Calculated properties

gas-phase reaction W(O)Et4 → W(O)Et3 + Et by CCSD(T)//PBE0-D3(BJ) => bond dissociation enthalpy at 298 K 188.6 kJ/mol
the aqueous equilibrium [MoO2Cl2(OH)(H2O)]⁻ ⇌ [MoO3Cl2(H2O)]²⁻ + H⁺ by PBE0-D3(BJ)/SMD//B3LYP-D4 with 12 explicit outer waters (remark: the same calculation in ωB97M-V/SMD missed its lab check; the method's mean absolute error on like measurements is 2.2 log units) => pKa at 25 °C 0.7
β-silicon nitride (#176), vacant silicon site, defect charge -2, at the N position coordinated by 3 silicon atoms at 1.73 Å by r2SCAN (remark: such values missed their lab check) => initial-state N 1s binding-energy shift from the perfect crystal (one atom 1.2 Å from the defect's centre) 0.25 eV, initial-state N 1s binding-energy shift from the perfect crystal (one atom 2.3 Å from the defect's centre) -0.79 eV, initial-state N 1s binding-energy shift from the perfect crystal (mean over 2 atoms 2.7 Å from the defect's centre) -3.39 eV, initial-state N 1s binding-energy shift from the perfect crystal (one atom 2.8 Å from the defect's centre, the lower in value of 2 sorts there) -0.67 eV, initial-state N 1s binding-energy shift from the perfect crystal (one atom 2.8 Å from the defect's centre, the higher in value of 2 sorts there) 0.64 eV, initial-state N 1s binding-energy shift from the perfect crystal (mean over 4 atoms 2.9 Å from the defect's centre) -0.97 eV
otherwise clean Si(001)-2×1 in which one Ge atom sits in the nearest like top site that has no bond to the site, reaction SiH2* → SiH* + H* (decomposition of an adsorbed fragment; the group's H moves to a surface Si atom that is bonded to its site) bridging neighbouring atoms of two dimers in one row (Si and Si), periodic surface cell, 2.36 nm² by HSE06-D3(BJ)//r²SCAN+rVV10 (remark: not checked against measurements; the reference surface relaxed to a lower form) => reaction energy 0.23 eV, reaction energy (to the product, at the best site found) -0.34 eV
SiCl$_4$ adsorbed on Si(100)-(2×1) with one NH$_2$ and one H per dimer, all NH$_2$ on the same side of the row, adsorbed as the whole molecule, 0.85 per square nanometre by r²SCAN+rVV10 => net Bader charge on the adsorbate -0.07 e, vacuum level shift on adsorption 1.04 eV
scission of surface-bound CCCCC into surface-bound CCC and C2 on Mo(110) by rev-vdW-DF2 => C-C distance in the transition state (breaking bond) 1.95 Å, magnitude of the transition state's imaginary frequency (rigid slab) 311 cm-1, net Bader charge on the adsorbate in the transition state -2.92 e, zero-point correction to the forward barrier -0.06 eV
tetragonal (P42/nmc) HfO$_2$ doped with 12.5 at.% Ce (cation basis), coherent with the (111) plane of the polar phase at 0% biaxial strain, in its own most stable orientation, one SQS supercell (Hf$_{28}$Ce$_4$O$_{64}$) by LDA (remark: the same calculation in r2SCAN+rVV10 missed its lab check; the tetragonal cell is distorted, and is tetragonal only on average) => mean static permittivity (at fixed strain) 26.7, static permittivity normal to the film (at fixed strain, with its fourfold axis at about 55° to the film's normal) 26.5, lowest principal static permittivity (at fixed strain) 24.0, middle principal static permittivity (at fixed strain) 27.2, highest principal static permittivity (at fixed strain) 28.9
β-Ga2O3 (C2/m), Al on Ga's site next to interstitial H, charge +1, on the Ga site with 6 O at 1.94 to 2.08 Å, atom: O with 1 H at 0.98 Å and 3 Ga at 1.94 to 2.14 Å, 1.0 Å from the defect by r²SCAN ΔSCF (remark: such values missed their lab check) => core-level O 1s binding-energy shift (relative to the same site in the perfect crystal) 2.66 eV, core-level O 1s binding-energy shift (relative to the mean over O's sites in the perfect crystal) 2.44 eV, initial-state part of the O 1s shift (relative to the same site in the perfect crystal) 2.20 eV, final-state (screening) part of the O 1s shift (relative to the same site in the perfect crystal) 0.46 eV
the aqueous equilibrium [Co(OH)3(H2O)3] ⇌ [Co(OH)4(H2O)2]⁻ + H⁺ by r²SCAN-D4/SMD//B3LYP-D4 with no outer waters and a literature proton hydration energy (remark: the same calculation in ωB97M-V/SMD missed its lab check; the method's mean absolute error on like measurements is 4.0 log units) => pKa at 25 °C 12.3
4-formula-unit perovskite SrTiO$_3$ cell containing 1 Ga and 1 Nb in place of Ti atoms, lowest-energy config. found, stress = 0, SG P4, pseudocubic a ≤ b ≤ c, single domain, 0 K, const. strain by PBEsol (remark: the same calculation in r2SCAN+rVV10 missed its lab check; a very soft mode makes the permittivity uncertain along one axis; functionals disagree over twofold along one direction; functionals disagree on whether it's polar; the cell is polar, so this may be a frozen ferroelectric's response; omits the quantum motion that keeps real SrTiO3 non-polar) => mean static permittivity 269, static permittivity along a 354, static permittivity along b 354, static permittivity along c 98.5
porous OSG (SiCOH) with CH3/Si = 2/3 (Si$_{27}$C$_{18}$O$_{45}$H$_{54}$ cell), one Kr atom, TS geometry at one supercell's bottleneck, centred 3.04 Å from the nearest atom of the empty host, with a closest Kr–H contact of 3.08 Å by r²SCAN+rVV10 (remark: the glass is a bond-switching model; what the saddle joins is unconfirmed; a lower path may be missing; the top is approximate, as no saddle converged) => harmonic wavenumber of the guest with the glass held still (highest mode) 30 cm-1, harmonic wavenumber of the guest with the glass held still (2nd highest mode) 30 cm-1
scandium trialuminide (#221), vacancy-assisted iridium migration, Al sublattice, paired with V_Al, rich limits at the elemental references or the onset of spontaneous vacancy formation, other compounds not considered by optB86b-vdW on r²SCAN geometries (remark: the same calculation in r2SCAN missed its lab check; diffusion in real samples may be far faster) => activation energy of diffusion with equilibrium vacancies (Al-rich) 3.35 eV, activation energy of diffusion with equilibrium vacancies (Sc-rich) 2.71 eV
α-quartz silica, vacant oxygen site neighboring boron substituting for silicon, net charge +1 e by r2SCAN => Bader charge of Si (one atom 5.0 Å from the defect's centre) 3.23 e, Bader charge of O (one atom 5.2 Å from the defect's centre) -1.62 e, Bader charge of Si (mean over 2 atoms 5.2 Å from the defect's centre) 3.21 e, Bader charge of O (one atom 6.6 Å from the defect's centre) -1.61 e
gaseous GaMe, name: methylgallium by binary-encounter-Bethe (BEB) theory on Hartree-Fock orbitals with an ωB97M-V threshold (remark: not checked against measurements) => electron-impact ionization rate coefficient (Maxwellian electrons, kT = 2 eV) 5.8e-16 m³/s, electron-impact ionization rate coefficient (Maxwellian electrons, kT = 3 eV) 3.1e-15 m³/s, electron-impact ionization rate coefficient (Maxwellian electrons, kT = 5 eV) 1.5e-14 m³/s, electron-impact ionization rate coefficient (Maxwellian electrons, kT = 10 eV) 5.9e-14 m³/s
wurtzite zinc oxide (#186), hydrogen at an interstitial site neighboring magnesium substituting for zinc, Cs-symmetric defect, net charge +1 by PBEsol at r²SCAN's lattice => bond length H-O (at the defect) 0.981 Å, distance H···O (to the nearest acceptor that the defect's H faces) 2.578 Å, mean distance from Mg to 4 O neighbours (for the defect's Mg) 1.972 Å
amorphous 1:1:4 indium-gallium-zinc oxide, O atom (bonded to 2 In and 1 Zn at 1.93 to 2.16 Å), pristine, quenched model 1 by r2SCAN (remark: such values missed their lab check; a learned potential made the glass) => quadrupole coupling C_Q of ¹⁷O 2.97 MHz, field-gradient asymmetry η 0.65
the reaction SiCl* → Cl* + Si* on Si-terminated TiSi(210) (axes b < c < a) by harmonic transition-state theory on rev-vdW-DF2 (remark: this method missed its lab check on barriers) => log10 of the forward rate constant in s⁻¹ (200 °C) 11.6, log10 of the forward rate constant in s⁻¹ (300 °C) 11.8, log10 of the forward rate constant in s⁻¹ (400 °C) 12.0, log10 of the backward rate constant in s⁻¹ (300 °C, per site at unit coverages) 9.1
reaction Zr(SiCl$_3$)Cl$_3$⁺(g, rearranged) → Zr(SiCl$_3$)Cl$_2$(g) + Cl⁺(g) by ωB97M-V//ωB97X-D3(BJ) (remark: not checked against measurements) => dissociation energy at 0 K 8.65 eV
an isolated pair of neutral H and Au atoms, lowest electronic state found, spin-unrestricted by scalar-relativistic r²SCAN => net number of unpaired spins (1.3 Å apart) 0.00
amorphous Al$_2$O$_3$ surface bearing 7.2 OH groups per nm², reaction O-[C4H12NSi]* + MoCp2H2 → O-MoH(C5H5)2* + [C4H12NSi]H (MoCp2H2 = bis(cyclopentadienyl)dihydridomolybdenum) at a full inhibitor layer of bis(dimethylamino)dimethylsilane (bound by SiMe2(NMe2)2 + H* → SiC4H12N* + C2H7N; 1.8 per nm²), simulation cell cross-section 1.11 nm² by rev-vdW-DF2//r²SCAN+rVV10 (remark: not checked against measurements; one patch of a glass that a learned potential made; the slab has a lower form) => reaction energy (from the separated reactants to the adsorbed products) 1.40 eV
elementary step Ru(CH$_2$CHCH$_2$)* + O* → Ru(CH$_2$CHCH)* + OH* on Ru(0001) by RPBE//rev-vdW-DF2 => activation barrier from the separately adsorbed reactants 1.81 eV
Ta$_3$Al$_2$C (#213), DFT-r2SCAN optimised crystal structure by HSE06 => product ρλ of resistivity and mean free path (constant mean free path) 35.3 ×10⁻¹⁶ Ω m²
gaseous HfH2F, name: fluorodihydridohafnium by ωB97M-V without VV10//ωB97X-D3(BJ) (remark: not checked against measurements; a structure keeps a stray imaginary mode) => mean static electronic polarizability 7.98 Å³
polar orthorhombic (Pca21) Hf$_{0.5}$Zr$_{0.5}$O$_2$ with C on 12.5% of the cation sites, stress-free, one Hf$_{14}$Zr$_{14}$C$_4$O$_{64}$ SQS, monodomain, 1 = long axis, 3 = polarization direction with fluorite as the nonpolar reference by r2SCAN (remark: not checked against measurements) => elastic constant C11 275 GPa, elastic constant C22 297 GPa, elastic constant C33 317 GPa, elastic constant C23 104 GPa, elastic constant C13 91 GPa, elastic constant C12 106 GPa